Calculated properties

| compound | space group | system | functional | result |
|---|---|---|---|---|
| ZnBeP$_2$ON$_4$ | Cmc2$_1$ | - | DFT (r2SCAN) | shear modulus G 105 GPa; elastic modulus 259 GPa |
| AgCd$_2$AlS$_4$ | I$\bar{4}$2m | - | DFT (r2SCAN) | conduction-band density of states effective mass 0.21 m_0; DOS effective mass m$_d$* for holes 5.43 m_0; minimum energy separation to the next conduction band for states near the CBM 1.66 eV; electron effective mass in the lightest direction 0.21 m_0; effective electron mass m$_n$* in the direction of largest mass 0.22 m_0; energy separation between the CBM and the opposite-spin conduction band edge 0.00 eV |
| Hf$_3$Zr$_3$N$_8$ | Pmmn | temperature: 300 | DFT (r2SCAN) | largest eigenvalue of κ$_{lat}$ (r2SCAN, phonon BTE, T = 300 K) 14.67 W m-1 K-1; isotropic average of the lattice thermal conductivity tensor at 300 K without isotopic disorder (phonon Boltzmann equation, r2SCAN meta-GGA) 8.75 W m-1 K-1; 4ph scattering rate Γ$_{4ph}$ normalised by the total rate for heat-carrying modes at 300 K (BTE with r2SCAN force constants) 8.6 %; cutoff MFP giving half of the total lattice thermal conductivity at 300 K by the BTE with the r2SCAN meta-GGA 14.6 nm; r2SCAN-BTE κ$_l$ ∥ a at 300 K 14.67 W m-1 K-1; component of the lattice thermal conductivity tensor along b at 300 K (DFT-r2SCAN, BTE) 5.42 W m-1 K-1 |
| K$_3$Ba$_4$AgHf$_4$Ta$_4$O$_{24}$ | P$\bar{4}$3m | - | DFT (r2SCAN) | ρ 7.90 g cm⁻³; decomposition energy ΔE$_d$ (compound minus competing phases) 10 meV atom⁻¹; atomisation energy per atom 6.69 eV atom⁻¹ |